Compound; Symmetry; Functional; Remark; Result
Ba3CeSe7; Imm2; r2SCAN+rVV10; -; "zz component of the Ce electric-field-gradient tensor in its principal axis system -4.66 ×10²¹ V/m²; (V_xx − V_yy)/V_zz at the Ce site 0.28"
CsCdRuCl6; C2; r2SCAN+rVV10 shifted to the HSE06 gap; -; "long-wavelength refractive index 1.79; electronic contribution to the dielectric constant 3.22; real refractive index (589 nm) 2.01; Δn (long-wavelength limit) 0.060; optical anisotropy Δn (589 nm) 0.341; energy at which direct absorption first reaches 1 per micrometre 2.10 eV"
C9H11CdClN6O; P-1; r2SCAN+rVV10; -; "zz component of the Cd electric-field-gradient tensor in its principal axis system 5.78 ×10²¹ V/m²; (V_xx − V_yy)/V_zz at the Cd site 0.66; zz component of the O electric-field-gradient tensor in its principal axis system -12.3 ×10²¹ V/m²; (V_xx − V_yy)/V_zz at the O site 0.65; O NQCC (absolute value) 7.58 MHz; highest zero-field quadrupole resonance frequency of the O nuclei 2.13 MHz"
Ba2MgAu3Sn4; P-4m2; r²SCAN; -; "Ba 5d partial density of states at the Fermi level per eV per Ba atom 0.33; Au 5d partial density of states at the Fermi level per eV per Au atom 0.10; Sn 5s partial density of states at the Fermi level per eV per Sn atom 0.050; Sn 5p partial density of states at the Fermi level per eV per Sn atom 0.50"
La5YMg4; P4/mmm; r²SCAN; -; net magnetization 0.1 μB per atom
Ta5Si3N; P6_3/mcm; r²SCAN; -; "shear modulus 134 GPa; Young's modulus 339 GPa; Poisson's ratio ν 0.27; crystal density 12.9 g/cm^3; bulk modulus B 240 GPa; universal anisotropy index A^U 0.05"
Ta3W4; I4/mmm; r²SCAN; -; "L* (CIELAB colour) 78; CIELAB a* 1; color parameter b* 3; chroma in the CIE L*a*b* colour space 3"
zinc bichromate; P2_1; r²SCAN; -; electron effective mass m* 9.50 m_e
RbK3Na2As2; P3m1; r2SCAN + SOC; -; r²SCAN bandgap including SOC 0.55 eV
Mg5In6; P-1; r²SCAN; -; ΔH_f -0.1 eV per atom
Sn3(P2O7)2; P2_1/c; r2SCAN shifted to the HSE06 gap; -; "long-wavelength refractive index 1.73; electronic contribution to the dielectric constant 3.00; real refractive index (589 nm) 1.76; Δn (long-wavelength limit) 0.011; optical anisotropy Δn (589 nm) 0.012; Abbe no. 35"
Rh4AsP; P4/mmm; r²SCAN; -; "occupation n_4d per Rh atom 8.2; rhodium 4d band centre (filled states only, Fermi level at zero) -2.81 eV; occupation n_4s per As atom 1.5; arsenic 4s band centre (filled states only, Fermi level at zero) -12.78 eV; occupation n_4p per As atom 3.3; arsenic 4p band centre (filled states only, Fermi level at zero) -5.46 eV"
YbCdP2O7; P-1; r²SCAN; -; "mean Bader charge on ytterbium atoms 1.79 e; mean Bader charge on cadmium atoms 1.38 e; mean Bader charge on phosphorus atoms 3.86 e; mean Bader charge on oxygen atoms -1.56 e"
Pd5In; Cmmm; r²SCAN; -; "distance between nearest palladium atoms 2.76 Å; minimum palladium–indium bond distance d_min 2.79 Å"
Ba2SrNpS6; P2_1/c; r2SCAN+rVV10 shifted to the HSE06 gap; -; "refractive index n at 59° from [100] (λ = 589 nm) 2.92; refractive index n_b at 589 nm 3.05; refractive index (589 nm, 25° from c) 3.35"
RbMg4Tl5; P4/mmm; r²SCAN; -; "ε_2^inter(0.5 eV) 131; ε_2^inter(0.75 eV) 75; ε_2^inter(1 eV) 45; ε_2^inter(1.25 eV) 28; ε_2^inter(1.5 eV) 29; ε_2^inter(2 eV) 7.6"
SrRu2AsP; I4mm; r²SCAN; metallic, and in good metals electrons carry most of the heat; "ratio of bulk modulus to shear modulus 1.87; speed of longitudinal sound waves 4.74 km s⁻¹; transverse sound velocity 2.65 km s⁻¹; mean sound velocity v_m 2.95 km s⁻¹; T_Debye 328 K; κ_min 0.78 W/(m K)"
K2CuNbSe4; Fddd; r2SCAN+rVV10; -; "zz component of the K electric-field-gradient tensor in its principal axis system 0.52 ×10²¹ V/m²; (V_xx − V_yy)/V_zz at the K site 0.62; K NQCC (absolute value) 0.760 MHz; highest zero-field quadrupole resonance frequency of the K nuclei 0.404 MHz; zz component of the Cu electric-field-gradient tensor in its principal axis system -1.37 ×10²¹ V/m²; (V_xx − V_yy)/V_zz at the Cu site 0.51"
CsSrZnCl5; C2/c; r2SCAN+rVV10 shifted to the HSE06 gap; -; "long-wavelength refractive index 1.62; electronic contribution to the dielectric constant 2.61; real refractive index (589 nm) 1.64; Δn (long-wavelength limit) 0.016; optical anisotropy Δn (589 nm) 0.017; Abbe no. 47"
SrCrAsO6; P312; r2SCAN+U; -; Curie-Weiss temperature θ_CW -0.088 K
Fe2In2O7; Fd-3m; r2SCAN+U; -; on-site magnetic moment m_Fe 3.56 Bohr magnetons
Hf2ZrIr2CuAl3; Amm2; r²SCAN; -; "hyperbolic spectral bandwidth Δ(ħω) 0.41 eV; avg. Im ε_inter for λ from 800 to 2500 nm 32"
Zr3TlS; Cmcm; r²SCAN; -; "occupation n_3p per S atom 4.3; sulfur 3p band centre (filled states only, Fermi level at zero) -6.04 eV"
K8O4Br; C2/m; HSE06; -; calculated band gap E_g 0.0 eV